We ran hybrid DFT (HSE06) on the complex formed by Nb on the Sn site and Al on the Sn site in rutile SnO₂ (charge +1, spin 1/2, about Cs symmetry, nucleus: Nb with 6 O at 1.89 to 2.08 Å, part of the defect, 4.69 Å from the atom with the most spin) (remark: transition-metal guests' couplings missed their lab check) and found that its ⁹³Nb principal hyperfine coupling constant of smallest magnitude is 0.01 MHz, its intermediate-magnitude principal value of the ⁹³Nb hyperfine tensor is -0.45 MHz, its largest-magnitude ⁹³Nb A-tensor eigenvalue is -0.53 MHz and its core-polarisation (CP) term in the isotropic HFCC of niobium-93 is 0.02 MHz.